Simulation summary

When Hf4ZrN4 (I4/m) is calculated with r²SCAN, the formation energy is -1.72 eV atom⁻¹. We ran GGA-PBEsol on Zr19O4N17 (P3m1) and found that its formation energy is -2.11 eV atom⁻¹. When V12Co8ZnSi3 (R-3m) is calculated with r²SCAN, the formation energy is -0.20 eV atom⁻¹. We ran HSE06+D3 on SrSnS2 (P21/m) and found that its formation energy is -1.45 eV atom⁻¹.